Calculated properties

Compound, Symmetry, System, Method, Remark, Result
Zn3S2Se, P3m1, "(11-20) surface, 3.9 Å film", HSE06@PBE, -, "calculated direct gap Eg,dir 3.826 eV"
RhAl6Ge2, P-62m, "(10-10) facet, 17.5 Å thin film", DFT-HSE06, doubtful: it includes the strain energy of another functional's geometry, surface formation energy 0.80 J/m2
InGaTe3, P1, -, RS-DDH, -, calculated widest gap in the density of states around EF 1.034 eV; calculated energy gap between occupied and unoccupied states 1.034 eV
Nb2AgF12, -, "F-site O (site 3 of 6) in a sheet, 1 of 24 replaced", DFT-r2SCAN, -, unit-cell parameter a 5.116 angstrom; lattice parameter b 5.456 angstrom; vertical distance between the top and bottom atoms 7.722 angstrom; mean dopant–neighbour distance over the 2 closest atoms 1.935 angstrom; areal strain based on area per atom 0.022 %
BaHBr2, P2/m, -, sX-LDA, -, calculated widest gap in the density of states around EF 5.234 eV; calculated energy gap between occupied and unoccupied states 5.234 eV
ScAsS, P4/nmm, "(100) surface, 7.3 Å film", r2SCAN+D3(BJ)-ATM, -, calculated Eg 0.77 eV
ordered Sc2PSe0.25S0.75, Fmm2, -, DFT-r2SCAN, -, atomic volume 18.6 A^3/atom
HfVO4, P2/c, "(010) surface, 5.1 Å film", DFT-r2SCAN, -, valence band maximum below the vacuum level 5.63 eV
Mg4ZrNb3N8, R-3m, -, PBEsol+DMFT, -, max. long-lived d moment (PM state) 0.112 Bohr magnetons; largest instantaneous d-shell magnetic moment 1.555 Bohr magnetons
Sc2C, P-3m1, "(10-10) facet, 14.2 Å thin film", DFT-PBEsol, -, calculated Eg 0.00 eV
ordered Cd0.5Hg0.5S0.5Se0.25Te0.25, Amm2, -, DFT-PBEsol, -, atomic volume 28.2 A^3/atom
HfTi2NbN4, P4mm, "neutral Ti-on-Nb antisite defect, 32-atom simulation cell", optPBE-vdW, -, density of states N(E) averaged over approximately EF ± 0.4 eV 0.433 states/eV per atom
1T-NbSe2, P-3m1, "Nb-site Sb, 1 of 9 replaced", BEEF-vdW, -, density of states N(E) averaged over approximately EF ± 0.4 eV 0.522 states/eV per atom
WCrB, Immm, "(100) facet, 6.1 Å thin film", PET-OMat-S (machine-learned potential), -, surface formation energy 3.78 J/m2
Y2TaBiO8, I-4m2, -, M08-SO, -, calculated Eg 6.55 eV
SrAg2Al2, I4/mmm, "(100) facet, 4.3 Å thin film", DFT-HSE06, -, work function φ 3.28 eV
SrGeN2, P2_1/c, -, DFT-HSE06, -, calculated widest gap in the density of states around EF 3.950 eV; calculated energy gap between occupied and unoccupied states 3.950 eV
CoSn2, I4/mcm, "Sn-site Ta, 1 of 16 replaced", DFT-r2SCAN, -, unit-cell parameter a 6.272 angstrom; c-axis lattice parameter 5.431 angstrom; mean dopant–neighbour distance over the 15 closest atoms 3.090 angstrom; per-atom volume change ΔV/V0 -1.169 %
ordered Sn0.5Ge2.5N4, I-4, "neutral missing Ge atom (site 2 of 2), 28-atom supercell, referenced to the pure elements", MACE-MPA-0 (machine-learned potential), -, formation enthalpy 6.59 eV
PtPd2Ag6, C2/m, "(100) facet, 8.4 Å thin film", DFT-PBEsol, -, work function φ 4.48 eV
NiAu4, I4/m, "(110) facet, 8.9 Å thin film", DFT-r2SCAN, -, work function φ 5.12 eV
Ta8PdIr23, P4/mmm, -, AM05, -, density of states N(E) averaged over approximately EF ± 0.4 eV 0.404 states/eV per atom
Co2CuAl3, P4/mmm, "(110) facet, 6.0 Å thin film", DFT-r2SCAN, -, density of states N(E) averaged over approximately EF ± 0.2 eV 0.389 states/eV per atom; spin polarization ratio near the Fermi energy -1.36 %
CsHgBiF6, P312, "neutral native F interstitial, 27-atom supercell, referenced to the pure elements", DFT-PBEsol, -, formation enthalpy -0.81 eV
BaGa2O4, Fd-3m, -, DFT-r2SCAN, -, electron effective mass 0.30 m₀
LiBaBi, P4/nmm, "(100) surface, 10.0 Å film", DFT-HSE06, -, E_vac − E_CBM 2.28 eV
Ni2Zr2Ge3, Cmcm, "(010) surface, 8.5 Å film", HISS, doubtful: it includes the strain energy of another functional's geometry, surface formation energy 1.07 J/m2
BaAu3Ga2, P6/mmm, -, TM, doubtful, density of states N(E) averaged over approximately EF ± 0.4 eV 0.528 states/eV per atom
WMoRh2, I4/mmm, "neutral Mo-on-W antisite, 32-atom cell", DFT-r2SCAN, -, density of states N(E) averaged over approximately EF ± 0.4 eV 0.563 states/eV per atom
TiPtTe4, P-3m1, -, DFT-r2SCAN, -, density of states N(E) averaged over approximately EF ± 0.4 eV 0.470 states/eV per atom
Y4Bi3PS4, I-42m, -, SG4, -, heat of formation -1.35 eV/atom
La2Pd4ZnAl3, C222, -, DFT-r2SCAN, -, density of states N(E) averaged over approximately EF ± 0.4 eV 0.641 states/eV per atom